Calculated properties

Crystal & System & Theory & Remark & Result \\
\hline
a free-standing (111) film of 3 cation layers cut from polar orthorhombic (Pca21) ZrO2 & polar axis c, with 1 × (OH⁻ added on the positive face and H⁺ added on the negative face) per 46 Å² cell & r2SCAN+rVV10 & not checked against measurements; sensitive to the arrangement of H; the k-mesh can miss a band edge & EA (bulk band edge, positive polar face) 2.53 eV; bulk-referenced electron affinity (negative polarization face) 2.18 eV \\
a free-standing (111) film of 5 cation layers cut from polar orthorhombic (Pca21) Hf0.5Zr0.5O2 & polar axis c, Hf and Zr in alternate planes, with 1 H2O taken up on each face and 1 × (H⁺ taken off on the positive face and H⁺ added on the negative face) per 45 Å² cell & r2SCAN+rVV10 & not checked against measurements; sensitive to the arrangement of H; the k-mesh can miss a band edge & EA (bulk band edge, positive polar face) 2.42 eV; bulk-referenced electron affinity (negative polarization face) 1.74 eV \\
free-standing HfO$_{2}$ slab (parent phase: monoclinic P21/c, orientation: (100), cation layers: 6) & double-sided NH$_{3}$ adsorption, 2 per side per 27 Å² cell & r2SCAN+rVV10 & not checked against measurements; the lowest empty level may be a vacuum state; sensitive to the arrangement of H; the k-mesh can miss a band edge & depth of the conduction band minimum below the vacuum level, averaged over both faces 0.45 eV; theoretical bandgap energy (counting any surface states) 4.05 eV \\